First-principles data

| formula | space group | method | average DOS within approximately ±0.2 eV of the Fermi level [states/eV per atom] | average v_F [10⁵ m/s] |
|---|---|---|---|---|
| MoPt3 | R-3m | HSE06 | 0.557 | 7.576 |